Computed values

According to r2SCAN, Mn3CoSn4 in P4/mmm has a cell volume per atom of 18.5 Å³ per atom. According to HSE06, ordered Hf₀.₅Zr₀.₅NiSi₂ in P4mm (at 4 GPa) has a cell volume per atom of 14.5 Å³ per atom.